DFT results

TiV<sub>2</sub>Re<sub>3</sub> [P4/mmm] was studied in r2SCAN, where its density of states at the Fermi level with spin-orbit coupling equals 0.48 per eV per atom.
Ga<sub>3</sub>Bi<sub>2</sub> [R-3c] was studied in r2SCAN+rVV10, where its density of states at the Fermi level with spin-orbit coupling equals 0.29 per eV per atom.
Within r2SCAN, Sr3Sn4Sb [I4/mcm] is found to have a density of states at the Fermi level with spin-orbit coupling of 0.52 per eV per atom.
MgGa<sub>2</sub>Sn [P4/mmm] was studied in r2SCAN, where its density of states at the Fermi level with spin-orbit coupling equals 0.38 per eV per atom.
Within r2SCAN, Ca2Rh4CuSb3 [P-4m2] is found to have a density of states at the Fermi level with spin-orbit coupling of 0.56 per eV per atom.
Ra2MgRuO6 [Fm-3m] was studied in r2SCAN, where its density of states at the Fermi level with spin-orbit coupling equals 0.47 per eV per atom.
Tl2AuSnI6 [R3] was studied in r2SCAN+rVV10, where its density of states at the Fermi level with spin-orbit coupling equals 0.14 per eV per atom.
Within r2SCAN, Pd<sub>6</sub>PtAg<sub>2</sub> [C2/m] is found to have a density of states at the Fermi level with spin-orbit coupling of 1.23 per eV per atom.